First-principles data

hybrid DFT (HSE06) run on SrPd2Si2 in I4/mmm, r2SCAN structure finished: average Fermi velocity = 7.57 ×10⁵ m/s
hybrid DFT (HSE06) run on hexagonal strontium platinum antimonide (SrPtSb) in P6̄m2, No. 187, r2SCAN structure (remark: without dispersion, so weakly bound layers or chains may lie too far apart) finished: average Fermi velocity = 8.70 ×10⁵ m/s
DFT-PBEsol run on Cu3Au-type HfIr₃, r2SCAN structure finished: average Fermi velocity = 5.80 ×10⁵ m/s
DFT (r2SCAN) run on V3CP in Cmcm, r2SCAN structure, axes a < c < b finished: average Fermi velocity = 3.15 ×10⁵ m/s
DFT (r2SCAN) run on orthorhombic Ca-Ni-In compound CaNiIn₄ in Cmcm, No. 63, r2SCAN structure, axes a < c < b finished: average Fermi velocity = 8.55 ×10⁵ m/s
DFT (r2SCAN) run on tetragonal La-Pd-Ga compound LaPd₂Ga₂ in P4/nmm, No. 129, r2SCAN structure (remark: a lower, magnetic state may exist) finished: average Fermi velocity = 5.15 ×10⁵ m/s
DFT-PBEsol run on hexagonal Zr-Al compound Zr₄Al₃ in P6/mmm, No. 191, r2SCAN structure finished: average Fermi velocity = 4.97 ×10⁵ m/s
hybrid DFT (HSE06) run on hexagonal Lu-Pt-Sn compound LuPtSn in P6̄2m, No. 189, r2SCAN structure finished: average Fermi velocity = 6.54 ×10⁵ m/s
LAK run on LaPdSb in P63/mmc, r2SCAN structure (remark: without dispersion, so weakly bound layers or chains may lie too far apart) finished: average Fermi velocity = 3.88 ×10⁵ m/s
DFT (r2SCAN) run on α-Ti₃SiC₂, r2SCAN structure finished: average Fermi velocity = 5.64 ×10⁵ m/s
DFT-PBEsol run on hexagonal tungsten nickel phosphide (WNiP) in P6̄2m, No. 189, r2SCAN structure finished: average Fermi velocity = 2.60 ×10⁵ m/s
r²SCAN + SOC run on tetragonal strontium ruthenium phosphide (SrRu₂P₂) in I4/mmm, No. 139, r2SCAN structure finished: average Fermi velocity = 5.97 ×10⁵ m/s
LAK run on orthorhombic Cu-Al compound Cu₃Al in Pmmn, No. 59, r2SCAN structure, axes a < c < b finished: average Fermi velocity = 10.5 ×10⁵ m/s
LAK run on YRhSn in P-62m, r2SCAN structure finished: average Fermi velocity = 4.67 ×10⁵ m/s
DFT-PBEsol run on Lu3Ni6Si2 in Im-3m, r2SCAN structure finished: average Fermi velocity = 2.36 ×10⁵ m/s
LAK run on hexagonal La-Pd-Cd compound LaPdCd in P6̄2m, No. 189, r2SCAN structure finished: average Fermi velocity = 4.05 ×10⁵ m/s
DFT-PBEsol run on BaPb3-type YAl₃, r2SCAN structure finished: average Fermi velocity = 6.32 ×10⁵ m/s
DFT (r2SCAN) run on Au4Al in P213, r2SCAN structure finished: average Fermi velocity = 5.93 ×10⁵ m/s
LAK run on B2 LiTl, r2SCAN structure finished: average Fermi velocity = 14.2 ×10⁵ m/s
DFT-PBEsol run on orthorhombic lutetium iridium silicide (LuIrSi) in Pnma, No. 62, r2SCAN structure, axes b < a < c finished: average Fermi velocity = 3.83 ×10⁵ m/s
LAK run on TlMo3Te3 in P63/m, r2SCAN structure (remark: without dispersion, so weakly bound layers or chains may lie too far apart; its Fermi surface is small, so slight doping could change this greatly) finished: average Fermi velocity = 7.30 ×10⁵ m/s
LAK run on FeB-type YNi, r2SCAN structure, axes b < c < a finished: average Fermi velocity = 3.97 ×10⁵ m/s
DFT (r2SCAN) run on tetragonal Lu-Pd-In compound Lu₂Pd₂In in P4/mbm, No. 127, r2SCAN structure finished: average Fermi velocity = 5.42 ×10⁵ m/s
DFT-PBEsol run on AgBi6S9 in C2/m, r2SCAN structure, axes b < a < c (remark: without dispersion, so weakly bound layers or chains may lie too far apart) finished: average Fermi velocity = 6.76 ×10⁵ m/s
r²SCAN + SOC run on hexagonal Zr-Cu-Bi compound Zr₅CuBi₃ in P6₃/mcm, No. 193, r2SCAN structure finished: average Fermi velocity = 3.81 ×10⁵ m/s
hybrid DFT (HSE06) run on orthorhombic iridium copper boride (IrCuB) in Fdd2, No. 43, r2SCAN structure, axes c < a < b finished: average Fermi velocity = 5.52 ×10⁵ m/s
r²SCAN + SOC run on tetragonal Pd-Tl compound PdTl₂ in I4/mcm, No. 140, r2SCAN structure finished: average Fermi velocity = 7.18 ×10⁵ m/s
DFT-PBEsol run on orthorhombic La-Zn-Pb compound La₂Zn₅Pb in Cmcm, No. 63, r2SCAN structure, axes a < c < b finished: average Fermi velocity = 3.83 ×10⁵ m/s
hybrid DFT (HSE06) run on antiperovskite Sc₃TlC, r2SCAN structure (remark: its Fermi surface is small, so slight doping could change this greatly) finished: average Fermi velocity = 2.91 ×10⁵ m/s
hybrid DFT (HSE06) run on L21 LuAu₂In, r2SCAN structure finished: average Fermi velocity = 11.2 ×10⁵ m/s
LAK run on marcasite-type CoAs₂, r2SCAN structure, axes c < a < b finished: average Fermi velocity = 5.00 ×10⁵ m/s
hybrid DFT (HSE06) run on cubic barium palladium silicide (BaPdSi) in P2₁3, No. 198, r2SCAN structure finished: average Fermi velocity = 5.56 ×10⁵ m/s